Calculated properties

r2SCAN gives Br1 Ca6 I2 N3 in P-3m1 a mass density of 3.88 g/cm³, a ΔE vs. competing phases of 4 meV atom⁻¹ and a cohesion energy of 4.02 eV per atom. OFR2 gives Cu2 Nb1 Ni5 in I4/mmm a mass density of 9.28 g/cm³ and a density of states at the Fermi level of 0.80 per eV per atom. r2SCAN gives Al5 Mo1 in R-3c a mass density of 4.22 g/cm³, a ΔE vs. competing phases of 8 meV atom⁻¹, a cohesion energy of 4.19 eV per atom and a density of states at the Fermi level of 0.23 per eV per atom. Measurements on Al5 Mo1 (phase not stated) find a density of 3.981 g/cm³ (X-ray). r2SCAN+rVV10 predicts that MgHg2Se3 in Imm2 has a mass density of 6.56 g/cm³, a ΔE vs. competing phases of 34 meV atom⁻¹ and a cohesion energy of 2.51 eV per atom. r2SCAN gives Fe5 Ir1 Si2 in P-4m2 a mass density of 9.40 g/cm³, a ΔE vs. competing phases of 11 meV atom⁻¹, a cohesion energy of 5.27 eV per atom and a density of states at the Fermi level of 0.62 per eV per atom. r2SCAN+rVV10 predicts that Ge1 Y2 in P-62m has a mass density of 5.42 g/cm³, a ΔE vs. competing phases of 38 meV atom⁻¹, a cohesion energy of 5.05 eV per atom and a density of states at the Fermi level of 0.32 per eV per atom. r2SCAN predicts that Ge1 In2 N4 Zn1 in I-42m has a mass density of 6.57 g/cm³, a ΔE vs. competing phases of 47 meV atom⁻¹ and a cohesion energy of 3.83 eV per atom. r2SCAN predicts that L21 ScCu2In has a mass density of 7.40 g/cm³, a ΔE vs. competing phases of 9 meV atom⁻¹, a cohesion energy of 3.91 eV per atom and a density of states at the Fermi level of 0.36 per eV per atom.